1. isolated W atom on defective free-standing ML 1T-HfSe₂ (one V_Se, upper Se sublayer): HSE06+rVV10 on r²SCAN+rVV10 geometries (remark: not checked against measurements; may not be converged; a trap on the path costs more to leave; assumes that the spin changes freely) activation energy for passing through the sheet from above, starting from the landing site 1.65 eV, penetration barrier from below, relative to the landing site 1.90 eV
2. one Ti atom on free-standing graphene with a Stone-Wales defect: RPBE on r²SCAN+rVV10 geometries (remark: not checked against measurements) penetration barrier through the sheet from the landing site 3.18 eV
3. In/1H-MoS₂ free-standing monolayer with one S2 double vacancy, both S atoms of a column removed (one In atom): HSE06+rVV10 on r²SCAN+rVV10 geometries (remark: not checked against measurements) penetration barrier through the sheet from the landing site 3.50 eV
4. one niobium atom on an unsupported, defect-free monolayer of 1T-HfS₂: rev-vdW-DF2 on r²SCAN+rVV10 geometries (remark: not checked against measurements) penetration barrier through the sheet from the landing site 2.69 eV
5. single Au adatom on a free-standing pristine InSe monolayer: rev-vdW-DF2 on r²SCAN+rVV10 geometries (remark: not checked against measurements; may not be converged; a trap on the path costs more to leave) penetration barrier through the sheet from the landing site 0.49 eV
6. one Re atom on free-standing pristine monolayer 1T-TiS2: r²SCAN+rVV10 (remark: not checked against measurements; a trap on the path costs more to leave) penetration barrier through the sheet from the landing site 0.87 eV
7. Nb/1H-TaS₂ free-standing monolayer with one S2 double vacancy, both S atoms of a column removed (one Nb atom): RPBE on rev-vdW-DF2 geometries (remark: not checked against measurements) penetration barrier through the sheet from the landing site 2.81 eV
8. one W atom on free-standing monolayer 1H-WS2 with a vacancy of one W and three of its S neighbours (cut from the upper face): RPBE on r²SCAN+rVV10 geometries (remark: not checked against measurements; the top is a crossing of two electronic states; assumes that the spin changes freely; leaving the opening costs more; this method shows no barrier at that structure) activation energy for passing through the sheet from above, starting from the landing site -0.08 eV
9. Sb/1H-WS₂ free-standing monolayer with one S2 double vacancy, both S atoms of a column removed (one Sb atom): HSE06+rVV10 on r²SCAN+rVV10 geometries (remark: not checked against measurements) penetration barrier through the sheet from the landing site 4.00 eV
10. one Ag atom on free-standing monolayer 1H-MoS2 with O in place of one S of the upper face: RPBE on r²SCAN+rVV10 geometries (remark: not checked against measurements) activation energy for passing through the sheet from above, starting from the landing site 6.71 eV, penetration barrier from below, relative to the landing site 6.73 eV
11. single Ti atom on freestanding GaSe monolayer with one Se vacancy in the top Se layer: rev-vdW-DF2 on r²SCAN+rVV10 geometries (remark: not checked against measurements; may not be converged; a trap on the path costs more to leave; from below, a trap on the path costs more to leave; leaving the opening costs more) activation energy for passing through the sheet from above, starting from the landing site 0.69 eV, penetration barrier from below, relative to the landing site 0.01 eV
12. one Pt atom on free-standing monolayer 1T-PtSe2 with one Se vacancy in the upper face: r²SCAN+rVV10 (remark: not checked against measurements) activation energy for passing through the sheet from above, starting from the landing site 2.93 eV, penetration barrier from below, relative to the landing site 0.70 eV
13. one Fe atom on free-standing monolayer 1H-MoS2 with three empty S columns about one ring: r²SCAN+rVV10 (remark: not checked against measurements; assumes that the spin changes freely; leaving the opening costs more) penetration barrier through the sheet from the landing site 1.48 eV
14. one Au atom on free-standing pristine monolayer 1H-WSe₂, at 2% biaxial tension: HSE06+rVV10 on r²SCAN+rVV10 geometries (remark: not checked against measurements) penetration barrier through the sheet from the landing site 2.66 eV
15. single vanadium adatom on suspended monolayer MoS₂ (1H polytype) without defects: HSE06+rVV10 on r²SCAN+rVV10 geometries (remark: not checked against measurements; assumes that the spin changes freely) penetration barrier through the sheet from the landing site 2.48 eV
16. one Ti atom on substrate-free monolayer 1H-MoS₂ with a Mo-centred vacancy including three of its first-shell S atoms (cut from the top face): r²SCAN+rVV10 (remark: not checked against measurements; the atom falls into the opening, which then holds it; a hop in from further out wasn't calculated; leaving the opening costs more) activation energy for passing through the sheet from above, starting from the landing site 0.00 eV, penetration barrier from below, relative to the landing site 0.00 eV